Formula & Case & Functional & Remark & Solute segregation energy from its most stable site in bulk Cu to the most favourable segregation site (negative for exothermic segregation) [eV] \\
\hline
Si at the Σ9 (114)[1-10] symmetric tilt grain boundary in fcc Cu & 0.92 solute atoms per nm² & PBEsol & the same calculation in r2SCAN missed its lab check; a lower structure may exist & -0.12 \\